Computed values

- ordered In0.875Ga0.125Te0.25Se0.75 (space group P3m1, trigonal), neutral In vacancy (site 6 of 7), simulation box of 48 atoms: LDA calculated energy separation between the highest filled and lowest empty states 0.000 eV
- CuTaVO6 (space group P1): WC (remark: not the ground state; doubtful: the cells may differ in a second way, such as a distortion that only some of them made, so their differences needn't come from the stated change) calculated band-gap energy 0.0 eV